Mg4SnGeO8 (F-43m); hybrid DFT (HSE06); energy of mixing from Mg2GeO4 and Mg2SnO4 in the Fd-3m structure 11.99 meV/atom